DFT results

ordered ZnSe0.8Te0.2 (I4/mmm)
functional: DFT (r2SCAN)
formation energy: -0.4 eV/atom